Calculated properties

CsRbBeCl4 (P21/m) was studied in r2SCAN+rVV10, where its hole effective mass along b equals 1.0 m₀ and its effective mass of holes in the a direction equals 7.2 m₀.